CdHgZnTe3 (space group Imm2), (010) surface, 9.0 Å film
functional: LDA
electron affinity: 4.07 eV

aluminum nitride(10-10) surface, film thickness 8.1 Å
functional: PBE+rVV10L
electron affinity: 3.25 eV
expt.: AlN (wurtzite, P63mc): electron affinity = 1.9 eV (298 K)

BiScSSeTe, neutral Se vacancy (next to 2 Bi and 1 Sc) in a sheet, 20-atom supercell
functional: PBE
remark: doubtful
electron affinity: 4.82 eV

rhombohedral sodium lanthanum oxide(11-20) surface (space group R-3m), film thickness 5.4 Å
functional: r2SCAN
electron affinity: 1.19 eV

β-germanium(IV) nitride(0001) surface, film thickness 4.7 Å
functional: HSE06@PBE
electron affinity: 5.69 eV

vacancy-ordered double perovskite rubidium hexachlorotitanate(1 1 1) surface (space group Fm-3m), film thickness 5.9 Å
functional: SCAN
electron affinity: 4.53 eV

chalcopyrite copper indium sulfide(1 1 0) surface (space group I-42d), film thickness 7.9 Å
functional: PBE
electron affinity: 4.44 eV
expt.: CuInS2 (chalcopyrite, I-42d): electron affinity = 4.04 eV

monoclinic SnGeSeTe (space group P2_1/m), two-dimensional crystal, 4-layer
functional: LDA
electron affinity: 4.33 eV

monoclinic SnSSe (space group C2/m), two-dimensional crystal, 1 monolayer
functional: PBE+D3(BJ)
electron affinity: 5.29 eV

trigonal SnGeSi4(11-20) surface (space group P3m1), film thickness: 4.0 Å, termination: H
functional: PBE
electron affinity: 3.07 eV

silicon nitride, film with its surfaces parallel to the (0001) planes, ~7 Å thick, outermost N replaced by As
functional: LDA
electron affinity: 4.39 eV

orthorhombic HfSiTe4(1 1 0) surface (space group Cmc2_1), film thickness 3.8 Å
functional: LAK
electron affinity: 3.48 eV